DFT results

When the gas-phase reaction MoH2Cp2 + Si(OH)(CH3)(OSiH3)2 → MoH(OSi(CH3)(OSiH3)2)Cp2 + H2 (second reactant: a molecular model of a silanol beside a methyl; surface modeled: a low-k organosilicate) is calculated with r2SCAN-D4//ωB97X-D3(BJ) (remark: not checked against measurements), the H(products) − H(reactants) at 298 K is -14.9 kJ mol⁻¹.
We ran DD-r2SCAN on a nitrogen–strontium defect pair (N_{O}–Sr_{Zr}) in monoclinic zirconium dioxide (lowest-energy structure taken separately for each charge) (remark: not checked against measurements) and found that its lowest eigenvalue of the elastic dipole tensor in charge state +3, with the Fermi level at the VBM (positive for lattice expansion) is 10.5 eV, its intermediate principal component of the defect elastic dipole in charge state +3, Fermi energy at the valence-band maximum, positive for a defect that expands the host is 20.5 eV and its largest elastic dipole eigenvalue at charge +3, Fermi energy at the valence-band maximum (positive if the lattice expands) is 24.1 eV.